Simulation summary

1. α-cristobalite SiO2(101) surface with 4.9 single silanol groups per nm², band of the rock of CH3 bonded to C (mixed with the rock of CH2 bonded to C and O; the 3rd highest in wavenumber of 3 such; one mode per cell) at the reacting site after the step O-H* + SiMe3(OEt) → O-SiMe2(OEt)* + CH4, 1.6 nm² cell: PBEsol (remark: such values missed their lab check in r2SCAN+rVV10; the product may have lower forms) wave number (harmonic) 778 cm⁻¹